DFT-r2SCAN gives a Pb_Co center in C15 Co2Ti (Fd-3m) (1/16 substitution) (remark: doubtful: the cells may be in different spin or electronic states, so their differences needn't come from the stated change) a ΔE_sub of -0.16 eV.
AM05 gives a Pb_Sn center in tetragonal Sn2Ag (I4/mmm) (1/18 substitution) (remark: doubtful: it includes the strain energy of another functional's geometry) a ΔE_sub of 0.09 eV.
PET-OMAD-S (machine-learned potential) gives a Hg_In center (site 1 of 7) in tetragonal In11Ti5 (P4mm) (1/22 substitution) a ΔE_sub of 0.06 eV.
DFT-PBEsol predicts that an Al_Zn center (next to 4 Te) in tetragonal Zn5SSe2Te2 (I-4m2) (1/15 substitution) has a ΔE_sub of 1.29 eV.
DFT-r2SCAN gives a Re_Ta center in alpha-Ta (1/32 substitution) a ΔE_sub of -1.10 eV.
BEEF-vdW gives Re substituting for Zr in BaZrO3 (I4/mcm) (1 in 6) (remark: doubtful: it includes the strain energy of another functional's geometry) a ΔE_sub of 6.70 eV.
DFT-r2SCAN predicts that Si substituting for Al in Ga2AlPAs2 (C2) (1 in 6) (remark: doubtful) has a ΔE_sub of 2.05 eV.
DFT (LDA) predicts that a W_Si center in orthorhombic SiS2 (1/16 substitution) (remark: doubtful: it includes the strain energy of another functional's geometry) has a ΔE_sub of 2.59 eV.
DFT-r2SCAN predicts that a Sb_Cu center in 2H-CuYO2 (P63/mmc) (1/8 substitution) (remark: doubtful) has a ΔE_sub of 1.72 eV.
MS1 gives a Ge_Pb center (site 4 of 4) in orthorhombic SnPb4S3Se2 (Imm2) (1/12 substitution) (remark: doubtful: it includes the strain energy of another functional's geometry) a ΔE_sub of 0.88 eV.
DFT-HSE06 predicts that a Zn_Tl center in cubic Tl3Dy (Pm-3m) (1/24 substitution) (remark: doubtful: it includes the strain energy of another functional's geometry) has a ΔE_sub of -6.90 eV.
DFT-HSE06 gives a Zr_La center in TiNiSi-type SnPdLa (1/8 substitution) a ΔE_sub of 1.13 eV.